crystal  method  remark  result
hexagonal Mg(10-11) on a B2 TiTc(100) substrate, coincidence cell 3  r2SCAN+rVV10  -  work of separation 3.34 J m-2; closest atomic contact across the interface 2.77 Å; contact potential difference V_CPD -0.385 eV
P-6m2 WC(10-11) on Cc Cu2SiSe3(010)  r2SCAN+rVV10  this method failed a lab check: work of separation  work of separation 2.50 J m-2